Calculated properties

compound  symmetry  system  theory  remark  result
Ba$_{2}$SiSe$_{5}$  Cm  -  MVS  -  electron effective mass m* 1.21 m₀
BaCa2LaAg4  R-3m  -  PBEsol  -  DOS within ~0.4 eV of E$_{F}$ 0.693 states/eV per atom
Ti-Fe-Ga compound Ti$_{4}$Fe$_{5}$Ga  P4/mmm  (101) facet, t$_{film}$ = 11.4 Å  r2SCAN  doubtful  net magnetic moment μ 0.3 Bohr magnetons per atom
CaScPt2Al  I-4m2  (100) surface, 10.4 Å film  rev-vdW-DF2  -  DOS within ~0.2 eV of E$_{F}$ 0.564 states/eV per atom